gas-phase reaction CH3CH2NH2 → C2H4 + NH3 by CCSD(T)//PBE0-D3(BJ) (remark: the same calculation in ωB97M-V missed its lab check on main-group barriers) -> single-step activation enthalpy at 298 K 283.6 kJ/mol